DFT results

- zinc-blende Si0.5Ge0.5, N substitutional on Si, ordered alloy, total magnetic moment 1 μB for q = 0 and 0 μB for q = -1, metastable configuration for q = -1: DD-r2SCAN + one-dimensional multiphonon theory with HSE06 coupling (remark: the same atoms are lower as another defect; other routes probably dominate; such values missed their lab check badly, and real capture can be far faster) direct multiphonon-emission cross section for conduction-band electron capture at 300 K, q = 0 1.6e-18 cm²
- Ge-Si bond breaking by H2O in the water-solvated GeF3-SiH3 cluster model of SiGe, 3 additional explicit water molecules, pure water, associative pathway, not the lowest one found: LC-ωPBE-D3(BJ)/SMD//B3LYP-D4 (remark: this method missed its lab check; ωB97M-V's barriers for Ge and SiGe are far above those from measured etch rates) maximum Gibbs energy rise from the reactants or any minimum to a later transition state at 25 °C 193.3 kJ/mol